Relaxed structures from a DFT study of the reaction N-H* + Ni(iPr-amd)2 → N-Ni(iPr-amd)* + HiPr-amd (first ligand exchange; iPr-amd = N,N'-diisopropylacetamidinato) on β-Si3N4(0001) with 6.0 NH2 and 6.0 NH per nm²

They can include metastable forms and reference structures, such as a clean host or a free molecule. Learned potentials proposed many of the starting structures, and made any amorphous part.

A slab (H45N69Si45), relaxed in r2SCAN+rVV10 with the first 60 atoms held:
159
Lattice="13.1581 0 0 -6.5791 11.3953 0 0 0 30" pbc="T T F"
H 10.907 0.976 6
H 6.859 1.361 6
H 1.971 1.461 6
H 4.328 4.775 6
H 0.28 5.159 6
H 8.55 5.26 6
H -2.251 8.573 6
H 6.859 8.958 6
H 1.971 9.058 6
H 4.546 1.866 6.36
H -0.657 2.727 6.36
H 9.268 3.005 6.359
H -2.033 5.664 6.36
H 5.922 6.525 6.36
H 2.69 6.803 6.359
H 4.546 9.463 6.36
H -0.657 10.323 6.36
H -3.89 10.602 6.359
N 8.772 0 7.197
Si 10.487 0.212 7.197
Si 7.731 1.378 7.197
Si 1.52 2.207 7.197
N -0.203 2.392 7.197
N 4.609 2.426 7.197
N 8.752 2.779 7.197
N 2.193 3.798 7.197
Si 3.908 4.011 7.197
Si 1.152 5.177 7.197
Si 8.099 6.006 7.197
N -1.97 6.225 7.197
N 6.376 6.19 7.197
N 2.173 6.577 7.197
N -4.386 7.597 7.197
Si -2.672 7.809 7.197
Si 7.731 8.975 7.197
Si 1.52 9.804 7.197
N -0.203 9.989 7.197
N 4.609 10.023 7.197
N -4.406 10.375 7.197
N 4.386 0 8.649
N 10.985 1.02 8.649
N 1.97 1.372 8.649
N 6.782 1.406 8.649
Si 5.059 1.591 8.649
Si -1.152 2.42 8.649
Si 9.251 3.586 8.649
N -2.193 3.798 8.649
N 4.406 4.818 8.649
N 0.203 5.205 8.649
N 8.549 5.171 8.649
Si -1.52 5.39 8.649
Si 5.427 6.218 8.649
Si 2.672 7.384 8.649
N 4.386 7.597 8.649
N -2.173 8.617 8.649
N 1.97 8.969 8.649
N 6.782 9.003 8.649
Si 5.059 9.188 8.649
Si -1.152 10.017 8.649
Si -3.908 11.183 8.649
N 8.772 0 10.131
Si 10.493 0.2 10.102
Si 7.738 1.39 10.102
Si 1.506 2.208 10.102
N -0.219 2.392 10.095
N 4.617 2.413 10.095
N 8.76 2.792 10.095
N 2.193 3.798 10.131
Si 3.914 3.999 10.102
Si 1.159 5.189 10.102
Si 8.085 6.006 10.102
N -1.962 6.212 10.095
N 6.36 6.19 10.095
N 2.181 6.59 10.095
N -4.386 7.597 10.131
Si -2.665 7.797 10.102
Si 7.738 8.987 10.102
Si 1.506 9.805 10.102
N -0.219 9.988 10.095
N 4.617 10.01 10.095
N -4.399 10.389 10.095
N 4.386 0 11.649
N 10.99 1.003 11.556
N 1.952 1.376 11.557
N 6.795 1.42 11.556
Si 5.075 1.587 11.557
Si -1.163 2.409 11.557
Si 9.246 3.602 11.556
N -2.193 3.799 11.649
N 4.41 4.801 11.556
N 0.216 5.218 11.556
N 8.531 5.175 11.556
Si -1.504 5.385 11.556
Si 5.416 6.207 11.556
Si 2.667 7.4 11.557
N 4.386 7.597 11.65
N -2.169 8.6 11.556
N 1.953 8.974 11.556
N 6.795 9.016 11.556
Si 5.075 9.184 11.556
Si -1.163 10.005 11.556
Si -3.912 11.198 11.556
N -0.158 2.42 12.938
N 4.562 2.453 12.938
N 8.752 2.725 12.937
N 6.422 6.218 12.938
N -2.016 6.251 12.938
N 2.173 6.524 12.938
N -0.157 10.014 12.938
N 4.562 10.05 12.938
N -4.404 10.321 12.938
Si 10.476 0.227 13.019
Si 7.723 1.363 13.02
Si 1.537 2.209 13.019
Si 3.897 4.025 13.019
Si 1.144 5.161 13.019
Si 8.116 6.007 13.019
Si -2.682 7.824 13.019
Si 7.723 8.959 13.019
Si 1.537 9.806 13.019
N 8.772 0 13.184
N 2.193 3.799 13.184
N -4.386 7.597 13.184
H 4.145 1.82 13.621
H 9.506 2.685 13.622
H -0.497 3.097 13.62
H -2.432 5.618 13.621
H 2.93 6.48 13.621
H 6.082 6.895 13.621
H 4.146 9.417 13.62
H -3.647 10.275 13.619
H -0.5 10.688 13.622
N 10.916 1.128 14.428
N 6.723 1.293 14.428
N 2.098 1.377 14.427
N 4.337 4.927 14.428
N 0.143 5.091 14.427
N 8.677 5.175 14.427
N -2.243 8.725 14.428
N 6.722 8.89 14.427
N 2.099 8.975 14.428
H 1.788 0.424 14.556
H 11.896 1.331 14.564
H 6.056 2.038 14.569
H 8.36 4.226 14.564
H 5.317 5.131 14.563
H -0.523 5.838 14.562
H 1.786 8.025 14.567
H -1.263 8.924 14.568
H 6.055 9.636 14.559
H 10.482 0.807 15.282
H 7.211 1.063 15.281
H 2.027 1.909 15.282
H 3.903 4.605 15.282
H 0.639 4.878 15.282
H 8.617 5.713 15.281
H -2.683 8.406 15.28
H 7.216 8.678 15.282
H 2.045 9.513 15.281

A slab (C8H61N71NiSi45), relaxed in r2SCAN+rVV10 with the first 60 atoms held:
186
Lattice="13.1581 0 0 -6.5791 11.3953 0 0 0 30" pbc="T T F"
H 10.907 0.976 6
H 6.859 1.361 6
H 1.971 1.461 6
H 4.328 4.775 6
H 0.28 5.159 6
H 8.55 5.26 6
H -2.251 8.573 6
H 6.859 8.958 6
H 1.971 9.058 6
H 4.546 1.866 6.36
H -0.657 2.727 6.36
H 9.269 3.005 6.359
H -2.033 5.664 6.36
H 5.922 6.525 6.36
H 2.689 6.803 6.359
H 4.546 9.463 6.36
H -0.657 10.323 6.36
H -3.89 10.602 6.359
N 8.772 0 7.197
Si 10.487 0.212 7.197
Si 7.731 1.379 7.197
Si 1.52 2.207 7.197
N -0.203 2.392 7.197
N 4.609 2.426 7.197
N 8.752 2.779 7.197
N 2.193 3.798 7.197
Si 3.908 4.011 7.197
Si 1.152 5.177 7.197
Si 8.099 6.006 7.197
N -1.97 6.225 7.197
N 6.376 6.191 7.197
N 2.173 6.577 7.197
N -4.386 7.597 7.197
Si -2.672 7.809 7.197
Si 7.731 8.975 7.197
Si 1.52 9.804 7.197
N -0.203 9.989 7.197
N 4.609 10.023 7.197
N -4.406 10.375 7.197
N 4.386 0 8.649
N 10.985 1.02 8.649
N 1.97 1.372 8.649
N 6.783 1.406 8.649
Si 5.059 1.591 8.649
Si -1.152 2.42 8.649
Si 9.251 3.586 8.649
N -2.193 3.799 8.649
N 4.406 4.818 8.649
N 0.203 5.205 8.649
N 8.549 5.171 8.649
Si -1.52 5.389 8.649
Si 5.427 6.218 8.649
Si 2.672 7.384 8.649
N 4.386 7.597 8.649
N -2.173 8.617 8.649
N 1.97 8.969 8.649
N 6.782 9.003 8.649
Si 5.059 9.188 8.649
Si -1.152 10.017 8.649
Si -3.908 11.183 8.649
N 8.769 0.002 10.122
Si 10.49 0.205 10.096
Si 7.734 1.389 10.101
Si 1.502 2.204 10.099
N -0.221 2.393 10.096
N 4.614 2.411 10.102
N 8.754 2.794 10.095
N 2.19 3.792 10.121
Si 3.908 4 10.101
Si 1.156 5.183 10.098
Si 8.096 6.006 10.097
N -1.956 6.217 10.093
N 6.372 6.184 10.092
N 2.179 6.584 10.096
N -4.377 7.597 10.12
Si -2.66 7.8 10.101
Si 7.741 8.978 10.088
Si 1.512 9.804 10.108
N -0.22 9.988 10.104
N 4.617 10.018 10.095
N -4.399 10.387 10.103
N 10.952 1.047 11.542
Si 9.255 3.604 11.547
N 0.209 5.197 11.546
N 8.577 5.189 11.543
Si 5.416 6.212 11.543
N 6.792 8.962 11.528
N 1.933 1.366 11.557
N 6.79 1.419 11.558
Si 5.068 1.594 11.573
Si -1.171 2.417 11.554
N 4.384 4.817 11.553
Si -1.502 5.392 11.552
Si 2.684 7.397 11.552
N 4.394 7.595 11.59
N -2.174 8.605 11.561
N 1.981 8.983 11.562
Si 5.067 9.189 11.573
Si -1.156 10.005 11.573
Si -3.929 11.188 11.577
N -2.191 3.809 11.654
N -2.203 11.393 11.688
N 8.745 2.734 12.934
N 6.416 6.167 12.93
N -2.002 6.258 12.945
N 2.185 6.529 12.938
N 4.634 10.048 12.946
Si 10.489 0.157 12.959
Si 7.734 1.354 13.012
Si 1.515 2.219 13.004
N -0.19 2.417 12.963
N 4.558 2.474 12.959
Si 3.863 4.038 13.008
Si 1.143 5.19 13.008
Si 8.105 5.984 13.008
Si -2.687 7.82 13.017
Si 7.708 8.917 12.967
Si 1.564 9.8 13.038
N -0.143 9.989 12.96
N -4.456 10.306 12.97
N 8.789 0.003 13.141
N 2.161 3.808 13.124
N 8.766 7.575 13.167
H 4.094 1.837 13.609
H -0.478 3.168 13.592
H -2.402 5.619 13.629
H -3.687 10.237 13.639
H -0.463 10.695 13.625
H 9.419 2.828 13.685
H 5.883 5.752 13.708
H 2.229 7.162 13.744
H 5.963 8.01 14.135
N 6.563 8.813 14.346
N 6.733 1.274 14.408
N 2.132 1.415 14.399
N 4.441 4.845 14.445
N 0.163 5.127 14.433
N 8.627 5.164 14.442
N -2.291 8.736 14.43
N 11.152 0.681 14.515
H 11.872 1.394 14.525
H 6.021 1.979 14.522
N 1.992 8.924 14.471
H 1.77 0.489 14.57
H 8.218 4.259 14.624
H -0.497 5.877 14.579
H -1.327 9.002 14.564
Ni 5.491 10.345 14.611
H 3.829 5.56 14.815
H 1.207 8.655 15.05
H 2.725 9.328 15.054
H 2.089 1.974 15.239
H 4.723 4.22 15.189
H 7.056 8.565 15.198
H 10.545 0.691 15.332
H 7.179 1.017 15.276
H 0.674 4.912 15.279
H 8.593 5.743 15.27
H -2.717 8.412 15.287
H -5.214 10.55 15.802
H 1.206 10.718 16.334
N 6.025 10.521 16.432
C -5.714 10.575 16.776
N 3.784 10.451 16.904
H 0.825 1.335 16.956
H 7.701 8.417 17.049
H 8.355 0.822 17.09
H 2.404 0.61 17.322
H 2.017 8.453 17.282
C 5.024 10.525 17.334
C 1.503 11.176 17.28
C 1.323 0.49 17.435
C -5.148 9.352 17.523
H -4.055 9.394 17.513
C 2.696 10.424 17.864
H 0.647 11.163 17.96
C 2.304 8.98 18.196
H 1.097 0.53 18.5
H 3.144 8.438 18.634
H 7.696 9.294 18.564
C 5.319 10.653 18.819
H 2.948 10.924 18.81
H 1.465 8.944 18.897
H 6.367 10.558 19.061
H 11.562 0.233 19.181
H 4.773 9.896 19.384

A slab (C8H61N71NiSi45, net moment 2 μB), relaxed in r2SCAN+rVV10 with the first 60 atoms held:
186
Lattice="13.1581 0 0 -6.5791 11.3953 0 0 0 30" pbc="T T F"
H 10.907 0.976 6
H 6.859 1.361 6
H 1.971 1.461 6
H 4.328 4.775 6
H 0.28 5.159 6
H 8.55 5.26 6
H -2.251 8.573 6
H 6.859 8.958 6
H 1.971 9.058 6
H 4.546 1.866 6.36
H -0.657 2.727 6.36
H 9.269 3.005 6.359
H -2.033 5.664 6.36
H 5.922 6.525 6.36
H 2.689 6.803 6.359
H 4.546 9.463 6.36
H -0.657 10.323 6.36
H -3.89 10.602 6.359
N 8.772 0 7.197
Si 10.487 0.212 7.197
Si 7.731 1.379 7.197
Si 1.52 2.207 7.197
N -0.203 2.392 7.197
N 4.609 2.426 7.197
N 8.752 2.779 7.197
N 2.193 3.798 7.197
Si 3.908 4.011 7.197
Si 1.152 5.177 7.197
Si 8.099 6.006 7.197
N -1.97 6.225 7.197
N 6.376 6.191 7.197
N 2.173 6.577 7.197
N -4.386 7.597 7.197
Si -2.672 7.809 7.197
Si 7.731 8.975 7.197
Si 1.52 9.804 7.197
N -0.203 9.989 7.197
N 4.609 10.023 7.197
N -4.406 10.375 7.197
N 4.386 0 8.649
N 10.985 1.02 8.649
N 1.97 1.372 8.649
N 6.783 1.406 8.649
Si 5.059 1.591 8.649
Si -1.152 2.42 8.649
Si 9.251 3.586 8.649
N -2.193 3.799 8.649
N 4.406 4.818 8.649
N 0.203 5.205 8.649
N 8.549 5.171 8.649
Si -1.52 5.389 8.649
Si 5.427 6.218 8.649
Si 2.672 7.384 8.649
N 4.386 7.597 8.649
N -2.173 8.617 8.649
N 1.97 8.969 8.649
N 6.782 9.003 8.649
Si 5.059 9.188 8.649
Si -1.152 10.017 8.649
Si -3.908 11.183 8.649
N 8.769 0.001 10.121
Si 10.491 0.202 10.095
Si 7.735 1.387 10.099
Si 1.504 2.204 10.101
N -0.219 2.391 10.095
N 4.613 2.413 10.1
N 8.755 2.79 10.091
N 2.192 3.792 10.121
Si 3.91 4.003 10.102
Si 1.159 5.183 10.097
Si 8.094 6.006 10.096
N -1.956 6.216 10.094
N 6.369 6.19 10.095
N 2.182 6.585 10.098
N -4.38 7.598 10.119
Si -2.662 7.799 10.099
Si 7.736 8.979 10.092
Si 1.511 9.804 10.108
N -0.219 9.99 10.101
N 4.622 10.017 10.101
N -4.4 10.386 10.101
N 10.951 1.045 11.536
Si 9.255 3.599 11.544
N 0.213 5.191 11.545
N 8.579 5.182 11.535
Si -1.498 5.385 11.55
N 6.791 8.97 11.541
N 1.936 1.364 11.56
N 6.786 1.42 11.551
Si 5.066 1.595 11.568
Si -1.169 2.414 11.55
N 4.384 4.824 11.555
Si 5.417 6.221 11.551
Si 2.682 7.399 11.556
N 4.391 7.607 11.616
N -2.165 8.602 11.556
N 1.974 8.982 11.565
Si 5.063 9.204 11.595
Si -1.158 10.007 11.566
Si -3.925 11.187 11.573
N 4.377 0 11.679
N -2.19 3.804 11.653
N 8.74 2.731 12.929
N -1.979 6.249 12.947
N 6.428 6.172 12.93
N 2.178 6.526 12.938
Si 10.464 0.197 12.968
Si 7.721 1.356 13.007
Si 1.519 2.213 13.009
N -0.184 2.416 12.956
N 4.556 2.475 12.953
Si 3.864 4.041 13.008
Si 1.141 5.182 13.011
Si 8.117 5.978 13.001
Si -2.665 7.81 13.009
Si 7.739 8.902 12.964
Si 1.547 9.799 13.038
N -0.157 9.988 12.958
N 4.641 10.089 12.972
N -4.438 10.302 12.966
N 8.768 -0.001 13.138
N 2.164 3.803 13.133
N -4.364 7.56 13.136
H 4.1 1.839 13.609
H -0.471 3.171 13.582
H -2.397 5.615 13.626
H -3.662 10.229 13.627
H -0.477 10.696 13.621
H 9.444 2.773 13.657
H 5.896 5.771 13.714
H 2.257 7.141 13.753
H 6.066 8.03 14.247
N 6.717 1.281 14.402
N 2.121 1.4 14.41
N 4.445 4.845 14.446
N 0.166 5.112 14.437
N 8.645 5.161 14.433
N -2.282 8.724 14.429
N 6.692 8.825 14.392
N 11.01 0.887 14.484
H 11.744 1.58 14.511
H 6.016 1.995 14.521
N 1.975 8.931 14.475
H 1.815 0.449 14.554
H 8.263 4.242 14.604
H -0.501 5.854 14.59
H -1.32 9 14.564
Ni 5.455 10.391 14.694
H 3.828 5.549 14.828
H 1.192 8.573 15.004
H 2.64 9.375 15.108
H 4.742 4.219 15.182
H 7.248 8.586 15.208
H 10.388 0.894 15.283
H 7.163 1.018 15.267
H 2.057 1.936 15.264
H 0.676 4.886 15.28
H 8.594 5.732 15.267
H -2.697 8.379 15.283
H -5.383 10.502 16.029
H 1.03 10.694 16.314
N 5.836 10.509 16.606
H 0.684 1.32 17.028
N 3.591 10.446 16.989
C -5.914 10.556 16.989
H 8.138 0.804 17.093
H 1.834 8.438 17.294
H 7.407 8.416 17.345
C 1.288 11.154 17.271
C 4.805 10.548 17.474
C 1.119 0.496 17.597
H 2.208 0.578 17.553
C -5.395 9.35 17.788
H -4.302 9.341 17.783
C 2.463 10.416 17.901
H 0.407 11.134 17.918
C 2.075 8.969 18.218
H 0.82 0.616 18.638
H 2.903 8.439 18.692
H 7.441 9.351 18.83
H 1.208 8.922 18.883
H 2.674 10.919 18.856
C 5.039 10.716 18.965
H 6.083 10.667 19.241
H 11.233 0.289 19.296
H 4.506 9.95 19.529

A slab (C8H61N71NiSi45), relaxed in r2SCAN+rVV10 with the first 60 atoms held:
186
Lattice="13.1581 0 0 -6.5791 11.3953 0 0 0 30" pbc="T T F"
H 10.907 0.976 6
H 6.859 1.361 6
H 1.971 1.461 6
H 4.328 4.775 6
H 0.28 5.159 6
H 8.55 5.26 6
H -2.251 8.573 6
H 6.859 8.958 6
H 1.971 9.058 6
H 4.546 1.866 6.36
H -0.657 2.727 6.36
H 9.269 3.005 6.359
H -2.033 5.664 6.36
H 5.922 6.525 6.36
H 2.689 6.803 6.359
H 4.546 9.463 6.36
H -0.657 10.323 6.36
H -3.89 10.602 6.359
N 8.772 0 7.197
Si 10.487 0.212 7.197
Si 7.731 1.379 7.197
Si 1.52 2.207 7.197
N -0.203 2.392 7.197
N 4.609 2.426 7.197
N 8.752 2.779 7.197
N 2.193 3.798 7.197
Si 3.908 4.011 7.197
Si 1.152 5.177 7.197
Si 8.099 6.006 7.197
N -1.97 6.225 7.197
N 6.376 6.191 7.197
N 2.173 6.577 7.197
N -4.386 7.597 7.197
Si -2.672 7.809 7.197
Si 7.731 8.975 7.197
Si 1.52 9.804 7.197
N -0.203 9.989 7.197
N 4.609 10.023 7.197
N -4.406 10.375 7.197
N 4.386 0 8.649
N 10.985 1.02 8.649
N 1.97 1.372 8.649
N 6.783 1.406 8.649
Si 5.059 1.591 8.649
Si -1.152 2.42 8.649
Si 9.251 3.586 8.649
N -2.193 3.799 8.649
N 4.406 4.818 8.649
N 0.203 5.205 8.649
N 8.549 5.171 8.649
Si -1.52 5.389 8.649
Si 5.427 6.218 8.649
Si 2.672 7.384 8.649
N 4.386 7.597 8.649
N -2.173 8.617 8.649
N 1.97 8.969 8.649
N 6.782 9.003 8.649
Si 5.059 9.188 8.649
Si -1.152 10.017 8.649
Si -3.908 11.183 8.649
N 8.77 0.005 10.121
Si 10.493 0.205 10.097
Si 7.74 1.397 10.1
Si 1.507 2.206 10.102
N -0.214 2.406 10.089
N 4.606 2.399 10.095
N 8.752 2.807 10.102
N 2.188 3.798 10.135
Si 3.909 3.99 10.095
Si 1.152 5.19 10.106
Si 8.089 6.009 10.104
N -1.963 6.219 10.096
N 6.366 6.186 10.088
N 2.176 6.587 10.091
N -4.384 7.602 10.142
Si -2.663 7.805 10.109
Si 7.734 8.987 10.1
Si 1.512 9.809 10.095
N -0.219 9.975 10.108
N 4.607 10.013 10.08
N -4.396 10.389 10.103
N 10.982 1.035 11.527
N 6.792 1.419 11.548
Si -1.167 2.426 11.544
N 4.411 4.792 11.543
Si 5.406 6.203 11.53
Si 2.674 7.396 11.545
N 1.985 8.974 11.538
N 6.768 9.005 11.537
N 1.963 1.374 11.559
Si 5.074 1.564 11.553
Si 9.242 3.617 11.568
N 8.521 5.194 11.574
N 0.212 5.25 11.569
Si -1.513 5.405 11.567
N 4.384 7.583 11.612
N -2.179 8.599 11.581
Si 5.036 9.194 11.557
Si -1.124 9.976 11.599
Si -3.908 11.19 11.572
N -2.196 3.818 11.651
N -2.177 11.362 11.691
N -0.148 2.448 12.915
N 4.544 2.43 12.92
N 6.399 6.231 12.921
N -2.07 6.264 12.945
N 4.532 10.047 12.9
Si 10.52 0.227 12.997
Si 7.725 1.381 13.01
Si 1.539 2.227 13.012
N 8.744 2.755 12.956
Si 3.9 4.004 12.995
Si 1.147 5.185 13.029
Si 8.088 6.018 13.039
N 2.185 6.552 12.957
Si -2.73 7.838 13.041
Si 7.652 8.983 12.999
Si 1.661 9.843 12.991
N -0.068 9.95 12.985
N -4.453 10.331 12.965
N 8.798 0.049 13.136
N 2.195 3.819 13.178
N 8.703 7.631 13.242
H 4.133 1.806 13.613
H 9.52 2.652 13.615
H -0.496 3.109 13.609
H -2.46 5.62 13.632
H 2.98 6.463 13.59
H 5.939 6.766 13.649
H -3.683 10.238 13.63
H -0.39 10.664 13.645
N 10.963 1.122 14.4
N 6.703 1.258 14.395
N 2.1 1.413 14.431
N 4.403 4.856 14.405
N 0.14 5.116 14.429
N -2.281 8.756 14.433
N 6.507 9.178 14.42
H 11.945 1.355 14.462
H 6.016 1.986 14.528
H 5.401 4.916 14.547
N 8.629 5.194 14.451
N 2.454 9.121 14.451
H 1.837 0.45 14.569
H 8.386 4.219 14.558
H -0.527 5.865 14.558
H -1.3 8.966 14.553
Ni 4.461 9.171 14.555
H 6.52 10.178 14.632
H 2.145 8.179 14.674
H 10.675 0.594 15.233
H 7.206 1.069 15.251
H 2.025 1.948 15.284
H 3.948 4.54 15.25
H 0.627 4.91 15.291
H 8.557 5.705 15.318
H -2.708 8.459 15.298
H 6.872 8.718 15.252
H 2.284 9.725 15.262
H 5.899 6.669 15.54
H 3.114 6.548 15.729
H 8.985 1.806 16.199
N 4.507 8.783 16.463
C 5.829 6.705 16.624
H 11.409 2.017 16.843
C 3.277 6.684 16.797
N 3.642 10.902 16.819
H 5.838 5.677 16.995
H 6.717 7.212 17.013
C 4.575 7.452 17.06
H 7.9 0.789 17.178
C 8.786 1.428 17.204
H 2.434 7.24 17.215
H 3.299 5.695 17.267
C 4.198 9.814 17.291
C 9.985 0.636 17.713
C 11.208 1.556 17.813
H 8.573 2.279 17.856
H 12.099 1.001 18.115
H 4.641 7.538 18.145
H 11.038 2.355 18.54
H 9.725 0.3 18.727
C 4.558 9.682 18.769
H 5.459 9.086 18.905
H 4.744 10.656 19.208
H 3.756 9.213 19.346

A slab (C8H61N71NiSi45, net moment 2 μB), relaxed in r2SCAN+rVV10 with the first 60 atoms held:
186
Lattice="13.1581 0 0 -6.5791 11.3953 0 0 0 30" pbc="T T F"
H 10.907 0.976 6
H 6.859 1.361 6
H 1.971 1.461 6
H 4.328 4.775 6
H 0.28 5.159 6
H 8.55 5.26 6
H -2.251 8.573 6
H 6.859 8.958 6
H 1.971 9.058 6
H 4.546 1.866 6.36
H -0.657 2.727 6.36
H 9.269 3.005 6.359
H -2.033 5.664 6.36
H 5.922 6.525 6.36
H 2.689 6.803 6.359
H 4.546 9.463 6.36
H -0.657 10.323 6.36
H -3.89 10.602 6.359
N 8.772 0 7.197
Si 10.487 0.212 7.197
Si 7.731 1.379 7.197
Si 1.52 2.207 7.197
N -0.203 2.392 7.197
N 4.609 2.426 7.197
N 8.752 2.779 7.197
N 2.193 3.798 7.197
Si 3.908 4.011 7.197
Si 1.152 5.177 7.197
Si 8.099 6.006 7.197
N -1.97 6.225 7.197
N 6.376 6.191 7.197
N 2.173 6.577 7.197
N -4.386 7.597 7.197
Si -2.672 7.809 7.197
Si 7.731 8.975 7.197
Si 1.52 9.804 7.197
N -0.203 9.989 7.197
N 4.609 10.023 7.197
N -4.406 10.375 7.197
N 4.386 0 8.649
N 10.985 1.02 8.649
N 1.97 1.372 8.649
N 6.783 1.406 8.649
Si 5.059 1.591 8.649
Si -1.152 2.42 8.649
Si 9.251 3.586 8.649
N -2.193 3.799 8.649
N 4.406 4.818 8.649
N 0.203 5.205 8.649
N 8.549 5.171 8.649
Si -1.52 5.389 8.649
Si 5.427 6.218 8.649
Si 2.672 7.384 8.649
N 4.386 7.597 8.649
N -2.173 8.617 8.649
N 1.97 8.969 8.649
N 6.782 9.003 8.649
Si 5.059 9.188 8.649
Si -1.152 10.017 8.649
Si -3.908 11.183 8.649
N 8.771 0.001 10.12
Si 10.495 0.202 10.1
Si 7.741 1.393 10.099
Si 1.505 2.207 10.101
N -0.216 2.4 10.091
N 4.61 2.407 10.093
N 8.756 2.799 10.097
N 2.191 3.799 10.133
Si 3.911 3.995 10.096
Si 1.156 5.19 10.104
Si 8.089 6.007 10.102
N -1.961 6.215 10.095
N 6.364 6.189 10.091
N 2.183 6.589 10.095
N -4.385 7.599 10.136
Si -2.664 7.8 10.105
Si 7.734 8.987 10.1
Si 1.51 9.808 10.096
N -0.218 9.979 10.101
N 4.614 10.008 10.098
N -4.398 10.389 10.099
N 10.977 1.027 11.536
N 6.793 1.42 11.546
Si -1.168 2.415 11.547
N 4.41 4.8 11.546
Si 5.413 6.207 11.541
N 1.97 8.973 11.546
N 6.786 9.005 11.549
N 1.958 1.376 11.557
Si 5.075 1.575 11.55
Si 9.247 3.603 11.562
N -2.193 3.809 11.649
N 0.215 5.237 11.562
N 8.53 5.18 11.562
Si -1.507 5.394 11.56
Si 2.675 7.399 11.552
N -2.173 8.597 11.568
Si 5.058 9.209 11.592
Si -1.146 9.99 11.575
Si -3.909 11.196 11.561
N 4.39 7.594 11.653
N -2.185 11.379 11.665
N -0.15 2.441 12.92
N 4.55 2.44 12.923
N 6.421 6.215 12.924
N -2.034 6.255 12.944
Si 10.505 0.218 13.006
Si 7.724 1.37 13.008
Si 1.538 2.221 13.013
N 8.748 2.74 12.95
Si 3.898 4.012 12.998
Si 1.143 5.174 13.025
Si 8.114 6.003 13.027
N 2.178 6.542 12.953
Si -2.697 7.827 13.031
Si 7.708 8.963 12.997
Si 1.589 9.835 12.992
N -0.122 9.98 12.961
N 4.553 10.047 12.962
N -4.422 10.326 12.95
N 8.783 0.024 13.143
N 2.195 3.813 13.179
N 8.748 7.604 13.208
H 4.135 1.813 13.611
H 9.522 2.641 13.611
H -0.5 3.101 13.613
H -2.438 5.616 13.628
H 2.96 6.45 13.6
H 6.012 6.806 13.638
H -3.656 10.256 13.622
H -0.443 10.692 13.622
N 10.939 1.13 14.401
N 6.699 1.256 14.393
N 2.1 1.4 14.428
N 4.383 4.889 14.406
N 0.146 5.104 14.433
N 8.659 5.181 14.441
N -2.264 8.74 14.431
N 6.641 9.03 14.419
H 11.923 1.357 14.464
H 6.024 1.995 14.531
H 5.381 4.971 14.541
N 2.213 9.04 14.458
H 1.817 0.441 14.559
H 8.401 4.213 14.563
H -0.526 5.845 14.571
H 1.83 8.114 14.622
H -1.288 8.967 14.56
Ni 4.338 9.03 14.579
H 6.458 10.005 14.65
H 10.645 0.616 15.241
H 7.202 1.058 15.246
H 7.076 8.612 15.236
H 2.018 1.931 15.283
H 3.943 4.557 15.253
H 0.634 4.881 15.289
H 8.606 5.703 15.303
H -2.694 8.433 15.292
H 2.059 9.633 15.275
H 5.849 6.719 15.609
H 3.139 6.593 15.876
H 8.973 1.892 16.162
N 4.469 8.88 16.557
C 5.837 6.81 16.693
H 11.409 2.067 16.84
C 3.312 6.751 16.942
N 3.596 10.995 16.867
H 6.742 7.338 17.008
H 5.872 5.801 17.111
H 7.858 0.928 17.164
C 8.757 1.55 17.177
C 4.596 7.556 17.169
H 3.364 5.77 17.427
H 2.458 7.293 17.354
C 4.138 9.917 17.369
C 9.933 0.754 17.726
C 11.172 1.652 17.823
H 8.554 2.425 17.799
H 12.041 1.092 18.173
H 4.702 7.653 18.25
H 10.999 2.485 18.51
H 9.65 0.449 18.743
C 4.465 9.798 18.855
H 5.41 9.278 19.006
H 4.554 10.775 19.317
H 3.692 9.248 19.398
